Simulation summary

Crystal & Case & Theory & Remark & ³¹P isotropic hyperfine interaction a_iso [MHz] & Anisotropic part of the ³¹P hyperfine tensor, (A∥ − a_iso)/2 [MHz] \\
\hline
wurtzite GaN & interstitial Be next to P substituting for N, charge +1, spin 1/2, about Cs symmetry, nucleus: P with 1 Be at 2.09 Å and 4 Ga at 2.24 to 2.26 Å, part of the defect, 2.09 Å from the atom with the most spin & HSE06 & this charge is never the stable one; the isotropic part lacks core polarization & 55.6 & 6.97 \\